| Compound | Symmetry | Method | Result |
|---|---|---|---|
| La4Au2In5 | P2/m | r2SCAN | enthalpy of formation -0.69 eV per atom |
| VFe14Al | Cmmm | r2SCAN | site-projected magnetic moment of V -1.76 μB; site-projected magnetic moment of Al -0.11 μB |
| Gd6IrCl10 | P-1 | r²SCAN+rVV10 | ΔE_hull 20 meV/atom; E_coh 4.98 eV per atom; mass density 5.18 g cm⁻³; formation energy with SOC -2.247 eV per atom |
| ErPuI6 | R-3 | r²SCAN+rVV10 | average net Bader charge per Er atom 1.92 e; average net Bader charge per Pu atom 1.78 e; average net Bader charge per I atom -0.62 e |
| Sr4SbSe2 | Cmcm | r²SCAN+rVV10 | closest Sr–Se contact distance 3.03 Å; closest Sr–Sb contact distance 3.31 Å |
| Cs2PbCu2Cl6 | C2/m | r2SCAN | r2SCAN gap without SOC 2.10 eV |
| BaAu5Ga3 | Cmcm | r2SCAN | volume per atom 21.0 Å³/atom |
| CuAuAl2S4 | I-42m | r2SCAN | energy separation between the two highest valence bands 0.00 eV |
| LaAu3Ga7 | R-3c | r2SCAN | theoretical E_gap with SO coupling 0.00 eV |
| C14H13CuN3OS | P-1 | r²SCAN+rVV10 | abs(C_Q) for O 7.31 MHz; highest O NQR frequency 2.08 MHz; principal EFG component V_zz at the S site 20.1 ×10²¹ V/m²; asymmetry parameter of the electric field gradient at S 0.11; abs(C_Q) for S 33.7 MHz; highest S NQR frequency 16.9 MHz |
| TiWB2 | Pmc21 | r2SCAN | C11 616 GPa; C12 120 GPa; C13 166 GPa; C22 595 GPa; C23 149 GPa; C33 567 GPa |
| AgTeF5 | C2/c | r²SCAN shifted to the HSE06 gap | refractive index in the long-wavelength limit 1.82; electronic contribution to the dielectric constant 3.31; n(589 nm) 2.01; long-wavelength Δn 0.286; birefringence (λ = 589 nm) 0.649; direct absorption onset at α = 1 μm⁻¹ 2.41 eV |
| CoFeCrO4 | Imma | r²SCAN+U | K_0 200 GPa |
| Y2Co17H3 | R-3m | r2SCAN | mean atoms-in-molecules (AIM) basin volume for Y 13.9 Å³; mean atoms-in-molecules (AIM) basin volume for Co 11.9 Å³; mean atoms-in-molecules (AIM) basin volume for H 4.0 Å³ |
| NiCu3 | C2/m | r2SCAN | volume per atom 11.1 Å³/atom |
| C7H4FO5PZn2 | P21/c | r²SCAN+rVV10 shifted to the HSE06 gap | refractive index at 16° from [001] at a wavelength of 589 nm 1.57; index of refraction at 589 nm along a principal axis tilted 27° from a 1.86; index of refraction along b at a wavelength of 589 nm 1.91 |
| K3YSb2Te6 | C2/m | r²SCAN+rVV10 | mean atoms-in-molecules (AIM) basin volume for K 22.6 Å³; mean atoms-in-molecules (AIM) basin volume for Y 16.8 Å³; mean atoms-in-molecules (AIM) basin volume for Sb 25.1 Å³; mean atoms-in-molecules (AIM) basin volume for Te 47.8 Å³ |
| Hf3B2Bi | P63/mmc | r2SCAN | closest Hf–B contact distance 2.32 Å; closest Hf–Bi contact distance 3.14 Å |
| C10H12AgF4N2NbO3 | Cmme | r²SCAN+rVV10 | ΔE_hull 194 meV/atom; E_coh 4.91 eV per atom; mass density 2.31 g cm⁻³ |
| BaPtSbO6 | P312 | r2SCAN | net magnetization 0.11 μB per atom |
| SrBON | P21/c | r²SCAN shifted to the HSE06 gap | direct absorption onset at α = 1 μm⁻¹ 5.20 eV; theoretical optical absorption onset relative to E_g 0.43 eV; direct absorption onset at α = 10 μm⁻¹ 5.53 eV; α_dir(589 nm) 0.00 per μm; η_max of an ideal 0.5 μm thick solar cell (direct transitions only) 0.0 % |
| Sr3Tl5 | Cmcm | r2SCAN | DOS at the Fermi level 0.50 per eV per atom |
| Ca2Pd2Au15 | R-3m | r2SCAN | DOS at the Fermi level 0.29 per eV per atom |
| La2Ni4ZnP3 | P-4m2 | r2SCAN | resistivity–mean free path product along the worst axis 26.8 ×10⁻¹⁶ Ω m² |